gaseous MoCpMe(CO) (name: carbonyl(cyclopentadienyl)(methyl)molybdenum) was studied in ωB97M-V//ωB97X-D3(BJ) (remark: not checked against measurements), where its anion vertical electron detachment energy (VEDE) equals 1.49 eV.
Within ωB97M-V//ωB97X-D3(BJ), gaseous GaMe2(OPh) (name: dimethyl(phenoxo)gallium) is found to have an rms radius of the added electron's orbital at the anion equilibrium geometry of 2.1 Å.
Within RPBE-D3//r2SCAN+rVV10, acetylacetone (enol) adsorbed on amorphous SiO2 with 4.1 F per nm² (coverage 0.69 per nm², intact) (remark: not checked against measurements; one small patch, and a learned potential made the glass; the surface is metastable, as it has a lower form) is found to have an E$_{ad}$ (negative values indicate attraction to the surface) of -0.66 eV.
a polar Pca2_1 Hf$_{0.5}$Zr$_{0.5}$O$_{2}$(001) slab between the N faces of two WN(0001) electrodes shorted together (8 cation planes thick, ordered alloy, NiAs-type WN strained to fit the film, abrupt single-domain model, polarization counted from cubic fluorite) was studied in RPBE on r2SCAN+rVV10 geometries (remark: the same calculation in r2SCAN+rVV10 missed its lab check; the electrode is strained by up to 7.2%; the relaxation didn't fully converge; an electrode reconstructed; includes any change in the interface's bonding), where its n-type SBH difference between polarization states (away from minus toward the electrode) equals -1.38 eV.
a freestanding ($\bar{1}$11)-oriented monoclinic HfO$_{2}$ (P21/c) thin film with a thickness of 5 cation layers (with 4 × (O replaced by NH) on each face per 44 Å² cell) was studied in r2SCAN on r2SCAN+rVV10 geometries (remark: not checked against measurements), where its E$_{surf}$ (mean of both faces, relative to the crystal and free NH3 and H2O at 0 K) equals 3.0 J m-2, its energy above the monoclinic bulk (space group P21/c), with NH$_{3}$ and H$_{2}$O referenced to the free molecules at 0 K equals 805.0 meV per cation and its reaction energy ΔE per replacement of O with NH on the pristine film, consuming NH$_{3}$ and releasing H$_{2}$O (negative if favourable) equals 1.154 eV.
an added Mo atom in a-Ir$_{45}$Ta$_{55}$ (relaxed from the largest voids, mean over sites) was studied in RPBE on r2SCAN geometries (remark: not checked against measurements; a learned potential made the glass), where its heat of solution relative to bulk Mo equals 0.51 eV and its saddle-point solution energy of the lowest-barrier hop vs. bulk Mo equals 1.98 eV.
Within DFT-HSE06, an O vacancy with 2 Al in place of Hf and Zr beside it near the interface of orthorhombic Hf0.5Zr0.5O2(100) on amorphous SiO2 (0.3 Å into the orthorhombic Hf0.5Zr0.5O2 from interface 1) (remark: one site in one model) is found to have a net spin moment, q = 0 of 0.00 Bohr magnetons.
Within ωB97M-V//ωB97X-D3(BJ), gaseous CS (name: carbon monosulfide) (remark: not checked against measurements) is found to have an adiabatic electron affinity of 0.07 eV and an anion vertical electron detachment energy (VEDE) of 0.27 eV.
An O atom (bonded to 2 In and 1 Ga; 2.87 Å from the defect) at an O vacancy holding two H (charge 0; as two H on metals; the missing O was bonded to 2 In and 1 Zn; nearest metals In at 2.1 Å, In at 2.1 Å, Zn at 2.2 Å, In at 3.2 Å and Zn at 3.2 Å) in a-InGaZnO (In:Ga:Zn = 5:1:3) was studied in DFT-r2SCAN (remark: not checked against measurements; a learned potential made the glass; with the core hole its sign may differ), where its initial-state O 1s core-level binding energy shift relative to the O average in the defect-free film equals 0.35 eV and its initial-state chemical shift of the O 1s XPS binding energy from the same atom's defect-free value equals 0.10 eV.
The band of the antisymmetric Si-N stretch of NH bonded to two Si (one mode per cell) at the reacting site after the step N-H* + SiMe3Cl → N-SiMe3* + HCl on β-Si$_{3}$N$_{4}$(0001) surface terminated with 6.0 NH$_{2}$ and 6.0 NH per nm² (1.5 nm² cell) was studied in DFT-PBEsol (remark: the product may have lower forms), where its average length of the bonds undergoing the stretching vibration equals 1.728 Å.
the gas-phase reaction MoO2Br2 + Si(OH)(OSiH3)3 → MoO2(OSi(OSiH3)3)Br + HBr (second reactant: a molecular model of a lone silanol; surface modeled: silica) was studied in ωB97X-D3(BJ), where its bond length r(Mo–Br) (reactant 1, reacting bond) equals 2.38 Å, its Mayer bond order of the first reactant's reacting molybdenum–bromine bond equals 1.03, its Hirshfeld charge q_Mo in reactant 1 equals 0.83 e, its r(H-O) for the reacting bond of reactant 2 equals 0.96 Å and its MBO of the reacting H–O bond in reactant 2 equals 0.93.
Within LC-ωPBE-D3(BJ)/SMD//B3LYP-D4, Si–Cl bond cleavage in SiCl$_{3}$-Cl via acid hydrolysis with H$_{3}$O⁺ in water (3 further explicit waters, etchant at 1 mol/L, associative path) (remark: this method missed its lab check; the change with temperature is unreliable; probably too high, as the hydronium must stay beside the bond) is found to have a log10 k (Eyring, per bond, k in s⁻¹, 80 °C, 1 M etchant) of -1.3 and a log10 k (Eyring, per bond, k in s⁻¹, 160 °C, 1 M etchant) of -0.6.
Within DFT-HSE06, Au on Si's site next to interstitial H in diamond cubic Si [Fd-3m] (charge 0, spin 1, about Cs symmetry, nucleus: Au with 1 H at 1.71 Å and 4 Si at 2.36 to 2.55 Å, part of the defect and with the most spin) (remark: transition-metal guests' couplings missed their lab check; the ground state is unsure; the orbital term is left out, and may be large) is found to have a ¹⁹⁷Au isotropic hyperfine coupling constant of -32.1 MHz and a ¹⁹⁷Au hyperfine anisotropy parameter (A$_{∥}$ − a$_{iso}$)/2 of -9.04 MHz.
Within DFT (LDA), Hf$_{0.5}$Zr$_{0.5}$O$_{2}$:(Sc,Ta) in the polar Pca2₁ phase, on 3.12% and 3.12% of cation sites respectively (stress-free, one quasi-random Hf15Zr15ScTaO64 cell, uniform polarization reversal through the tetragonal structure) (remark: not checked against measurements) is found to have a transition-state energy for polarization switching, relative to the initial polar state of 57.3 meV per formula unit, a reaction energy of polarization switching, E$_{final}$ − E$_{initial}$, without dopant rearrangement of 0.4 meV per formula unit and a half the switched polarization along c of 56.8 μC cm⁻².
aqueous Si(OCH3)2(CH=CH2)-OCH3 (before any attack on the bond shown by the dash) was studied in B3LYP-D4/C-PCM, where its silicon–oxygen separation along the bond to the leaving group equals 1.643 Å.
An O atom (neighbours Ga at 1.91 Å (which has 3 O), Zn at 1.99 Å (4 O), Zn at 2.06 Å (5 O), Zn at 2.12 Å (5 O); 2.01 Å from the defect) at an O vacancy (charge +1; the missing O was bonded to 2 In and 1 Ga; nearest metals Ga at 1.3 Å, In at 2.3 Å, In at 3.0 Å, Zn at 3.1 Å and Zn at 3.6 Å) in amorphous InGaZnO4 (cooled at 270 K/ps) was studied in LAK on r2SCAN geometries (remark: not checked against measurements; a learned potential made the glass; it may ionize in a larger cell; this form is never the stable one in HSE06), where its ¹⁷O isotropic hyperfine coupling constant equals -73.0 MHz, its smallest-magnitude ¹⁷O A-tensor principal component equals -61.0 MHz, its ¹⁷O hyperfine coupling A$_{yy}$ (intermediate-magnitude principal value) equals -61.0 MHz and its largest-magnitude ¹⁷O A-tensor principal component equals -97.0 MHz.
Within DFT (LDA), Ge:ZrO$_{2}$, monoclinic P21/c, with Ge on 3.12% of cation sites and uncompensated V_O on 1.56% of O sites (stress-free, one quasi-random Zr31GeO63 cell) (remark: not checked against measurements) is found to have a one third of the trace of the static dielectric tensor at fixed strain of 19.7, a one third of the trace of the optical dielectric tensor of 5.36, a smallest principal value of ε$_{r}$^S (static) of 16.5, an intermediate principal static κ at fixed strain of 20.4 and a highest principal static relative permittivity at constant strain of 22.1.
Within RPBE//r2SCAN+rVV10, the ligand transfer F* + HI → I* + HF, which hands I to a top Ga atom (originally bonded to 3 F and 2 O) on fluorinated beta-Ga$_{2}$O$_{3}$(010), 11.6 F/nm² (1.37 nm² cell) (remark: r2SCAN+rVV10 missed its lab check on barriers; a higher saddle may lie on the way; the saddle covers only a later part of the step; the saddle covers only part of the step; the saddle may be that of another motion; the surface is metastable, as it has a lower form) is found to have a reverse barrier from the adsorbed products of 0.32 eV.
The reaction MoO2Cl2 → MoOCl2* + O* at a full inhibitor layer of butanethiol (bound by BuSH → C4H9S* + ½ H2; 5.7 per nm²), less one molecule per cell, on clean ruthenium (0001) surface (1.57 nm² cell) was studied in optB88-vdW//r2SCAN+rVV10 (remark: not checked against measurements; the inhibitors move aside, over an unknown barrier; the top may be a constrained point on the way into the layer), where its transition-state energy relative to the separated reactants equals -0.54 eV and its shift of the transition-state energy by the inhibitor, inhibited less uninhibited surface, each at its best site equals 1.93 eV.
the oxidative attack of H$_{2}$O$_{2}$ on the Ga–Sb bond of the Ga(OH)$_{2}$(H$_{2}$O)–SbH$_{2}$ cluster model of GaSb in water (3 further explicit waters, etchant at 1 mol/L, multistep oxidation) was studied in r2SCAN-D4/SMD//B3LYP-D4 (remark: this method missed its lab check; the change with temperature is unreliable; B3LYP-D4 and ωB97M-V disagree, so the saddle may be misplaced; the metal has fewer neighbors than in many solids, so may react far more easily than its film; the metal may hold too few waters; ωB97M-V's barriers on metals are below measured ones), where its log10 k (Eyring, per bond, k in s⁻¹, 80 °C, 1 M etchant) equals 4.0.
Within r2SCAN+rVV10//PBE0-D3(BJ), the gas-phase reaction AlH3 → AlH2 + H (remark: not checked against measurements) is found to have a reaction enthalpy Δ$_{r}$H at T = 298 K of 336.3 kJ mol⁻¹.
Within B3LYP-D4/C-PCM, the first intermediate in the aqueous cleavage of the Si-Ge bond of SiH2(GeH3)-GeH3 (a cluster model of SiGe) by F⁻ (3 further explicit waters, etchant at 1 mol/L, associative path; at this point: adduct) is found to have a silicon–germanium separation along the bond to the leaving group of 2.506 Å, a Si-F bond length (entering group) of 1.948 Å and an angle between the newly formed bond and the leaving-group bond of 177 deg.
Within transition-state theory on r2SCAN+rVV10, the reaction Si-O + HF → Si-F + H-O of one molecule with one Si-O bond in Zn$_{2}$SiO$_{4}$ in the amorphous state (at one 1.6 Å bond picked for a low transition state, with the attacked Si bonded to 4 O, and the leaving O to 1 Si and 1 Zn at an angle of 109° to the bond) (remark: not checked against measurements; a learned potential made the glass; other bonds change too; the search is unsure in glasses with a metal; the molecule is no longer intact at the start; rough, as the saddle's unstable mode wasn't resolved; a higher saddle may lie on the way; no tunnelling or back reaction) is found to have a log10 of the reaction rate constant k in s⁻¹ at 400 °C, starting from the molecular precursor state beside the bond of 8.1 and a log10 of the reaction rate constant k in s⁻¹ at 900 °C, starting from the molecular precursor state beside the bond of 10.3.
TaRhGe [Pnma, orthorhombic] (r2SCAN structure, axes b < a < c) was studied in HSE06 + Boltzmann transport with a constant relaxation time (remark: the same calculation in r2SCAN missed its lab check on Hall coefficients for a constant mean free path; the mean Hall coefficient's sign depends on the scattering that is assumed), where its weak-field ordinary Hall coefficient at 295 K with the magnetic field along the a axis equals -17.8 ×10⁻¹⁰ m³/C, its ordinary Hall coefficient R$_{0}$ at 295 K in a weak field parallel to b (negative for electron-like carriers) equals -2.89 ×10⁻¹⁰ m³/C, its ordinary weak-field Hall coefficient at 295 K with the field along the c axis (negative for electron-like carriers) equals -42.8 ×10⁻¹⁰ m³/C and its low-field ordinary Hall constant at 295 K, averaged over field directions (positive if hole-like) equals -21.2 ×10⁻¹⁰ m³/C.
Within ωB97X-D3(BJ), gaseous TaCl4(NEt2)⁺ (doublet, cation of: tetrachloro(diethylamido)tantalum) (remark: the ion is at best metastable) is found to have a widest Cl–Ta–N angle of 127 deg.
Cl loss from adsorbed Mo(NH$_{2}$)Cl$_{3}$ to give Mo(NH$_{2}$)Cl$_{2}$* and Cl* on β-Mo$_{2}$N(001) with Mo/N termination was studied in r2SCAN+rVV10//rev-vdW-DF2 (remark: the same calculation in rev-vdW-DF2 missed its lab check; may include the slab's own magnetism), where its activation barrier relative to the adsorbed reactant equals 0.73 eV.
Interstitial Si (Si$_\text{i}$) in 3C-silicon carbide (3C polytype, charge +1, spin 1/2, about Cs symmetry, nucleus: Si with 3 C at 1.77 to 1.98 Å and 4 Si at 2.14 to 2.39 Å, part of the defect, 2.14 Å from the atom with the most spin) was studied in r2SCAN on HSE06 geometries (remark: this charge is never the stable one; the state is in doubt; the isotropic part lacks core polarization), where its ²⁹Si isotropic hyperfine coupling constant equals -19.0 MHz and its axial component b of the ²⁹Si hyperfine tensor (A∥ = a + 2b) equals -3.99 MHz.
Within HISS, regular network Si-O bond near the interface of a-InGaZnO$_{4}$ with an a-SiO$_{2}$ overlayer (0.1 Å into the amorphous InGaZnO4 from interface 2, total charge 0, reaction: Si-O + H2O → Si-OH + H-O) (remark: one path at one site in one model; the products have a lower arrangement; not checked against measurements) is found to have a reverse activation energy of 1.19 eV and an E$_{FS}$ − E$_{IS}$ of 0.42 eV.
Within ωB97M-V/C-PCM//B3LYP-D4, the aqueous cleavage of the Si-O bond of Si(CH2Cl)(OH)2-OSiH3 (a cluster model of a low-k film or a silane's monolayer) by acid hydrolysis with H3O⁺ (3 further explicit waters, etchant at 1 mol/L, associative path) (remark: this method missed its lab check; in ωB97M-V/SMD it lies below a neighboring minimum, so is no barrier from that side; probably too high, as the hydronium must stay beside the bond) is found to have a relative Gibbs energy of TS1 (Si-O bond forming and H transfer, 25 °C, separated reactants taken as zero) of 87.8 kJ mol⁻¹.
Within HSE06 on r2SCAN+rVV10 geometries, polar orthorhombic (Pca21) HfO2 with Si on 6.25% of the cation sites and uncompensated vacancies on 1.56% of the O sites (stress-free, one quasi-random Hf30Si2O63 cell, uniform polarization reversal with oxygen crossing the cation planes, through Pbcm) (remark: not checked against measurements) is found to have a transition-state energy for polarization switching, relative to the initial polar state of 212.7 meV per formula unit.
Within scalar-relativistic CCSD(T), an isolated C⁰–Pt⁰ atom pair (lowest electronic state found, relative to the separate atoms) (remark: not checked against measurements) is found to have an interaction energy ΔE$_{int}$ at 0.5 Å of 722.8 eV, an interaction energy ΔE$_{int}$ at 0.6 Å of 403.9 eV and an interaction energy ΔE$_{int}$ at 0.7 Å of 226.6 eV.
Within rev-vdW-DF2 with HSE06 band edges, Ta at an interstitial site (Ta$_\text{i}$) in cubic boron arsenide (with the pure elements as reservoirs) (remark: a lower state may be missing; not checked against measurements) is found to have a defect formation energy E^f for a mid-gap Fermi level of 5.98 eV and a ground-state defect charge for E$_{F}$ − E$_{V}$ = E$_{g}$/2 of 1 e.